According to TASK, O-deficient site (V_O) with 2 H added, close to the a-Al₂O₃/a-InGaZn₄O₇ interface (6.4 Å into the a-InGaZn₄O₇ from interface 1) (remark: one site in one model; the glass itself may hold the carrier; the passivant doesn't stay bonded at the defect; a nearby site is lower; a lower state of another sort isn't counted; includes a wider rearrangement of the stack; the same calculation in HSE06 missed its lab check) has a transition level above valence band of amorphous InGaZn4O7 (+2/0) of 1.95 eV.
At the r²SCAN level, vacant O site near the boundary between non-crystalline HfO₂ and non-crystalline InGaZn₄O₇ (2.7 Å into the a-InGaZn₄O₇ from interface 1) (remark: one site in one model; one charge is only metastable; the glass itself may hold the carrier; includes a wider rearrangement of the stack; a lower structure may be missing; the same calculation in HSE06 missed its lab check) shows a transition level above valence band of amorphous InGaZn4O7 (+2/0) of 1.92 eV.